We ran MACE-MPA-0 (machine-learned potential) on orthorhombic SiZr$_{2}$N [Immm, No. 71] and found that its E$_{form}$ is -0.73 eV/atom.
When orthorhombic Mn$_{5}$Co$_{6}$Zn [Cmmm, No. 65] is calculated with BEEF-vdW (remark: doubtful: it includes the strain energy of another functional's geometry), the E$_{form}$ is -0.02 eV/atom.
When Rb2SnBrI3 [I4mm] is calculated with OFR2 (remark: doubtful: it includes the strain energy of another functional's geometry), the E$_{form}$ is -1.29 eV/atom.
We ran PBEsol on cubic Zr$_{2}$Pt$_{6}$B [Fm$\bar{3}$m, No. 225] and found that its E$_{form}$ is -0.76 eV/atom.